formula & space group & method & average Ru-site bond length (4 nearest neighbors) [angstrom] \\
\hline
Ru2Ta2C3 & C2/m & DFT-r2SCAN & 2.059 \\